{"formula": "trigonal hafnium disulphide", "sg": "P-3m1", "case": "1T polytype, in shear on (0001) along [-1100], other stresses relaxed", "xc": "r2SCAN+rVV10", "remark": "the indices depend on the axes' setting, which may be turned 180° about c from the usual one", "linear-elastic shear modulus [GPa]": 10.3}